{"compound": "AgInTe2", "space_group": "I-42d", "method": "Hartree-Fock", "calculated largest Eg near the Fermi energy [eV]": 6.488, "calculated E_LUMO − E_HOMO [eV]": 6.488, "measured": "band gap = 1.0 eV (approximate)"}
{"compound": "B-vanadium pentoxide", "system": "Cl at the O position (site 1 of 3), 5% Cl substitution", "method": "HSE", "remark": "doubtful", "calculated largest Eg near the Fermi energy [eV]": 1.293, "measured": "undoped V2O5 (Pmmn): band gap = 2.23 eV"}
{"compound": "Al4PAs3", "space_group": "I-42m, #121", "system": "Ge at the P position, 1 out of 5", "method": "DD-RSH-CAM", "calculated largest Eg near the Fermi energy [eV]": 1.378}
{"compound": "Ca4Al5NiO13", "space_group": "P1", "system": "close pair", "method": "DD-RSH-CAM", "calculated largest Eg near the Fermi energy [eV]": 7.394, "calculated E_LUMO − E_HOMO [eV]": 7.394, "cell spin magnetic moment [Bohr magnetons]": 6, "largest on-site spin moment [Bohr magnetons]": 2.441}
{"compound": "Rb3MgH5", "space_group": "I4/mcm, #140", "method": "GGA-PBEsol", "calculated largest Eg near the Fermi energy [eV]": 2.784, "calculated E_LUMO − E_HOMO [eV]": 2.784}
{"compound": "MgAl2O4", "space_group": "Cmcm", "system": "P substituting for O (next to 2 Al and 2 Mg), 1 in 40", "method": "HSE", "calculated largest Eg near the Fermi energy [eV]": 2.417, "calculated E_LUMO − E_HOMO [eV]": 2.417, "cell spin magnetic moment [Bohr magnetons]": 1, "largest on-site spin moment [Bohr magnetons]": 0.408}
{"compound": "sphalerite-type cadmium selenide", "system": "Pb at the Cd position, 1 out of 16", "method": "LDA", "calculated largest Eg near the Fermi energy [eV]": 0.518, "calculated E_LUMO − E_HOMO [eV]": 0.518, "measured": "undoped CdSe (sphalerite, F-43m): band gap = 1.7 eV (300 K, direct)"}
{"compound": "palmierite-type Ba3Nb2O8", "space_group": "R-3m, #166", "system": "Ce at the Nb position, 1 out of 4", "method": "r²SCAN", "calculated largest Eg near the Fermi energy [eV]": 1.986, "calculated E_LUMO − E_HOMO [eV]": 0.116}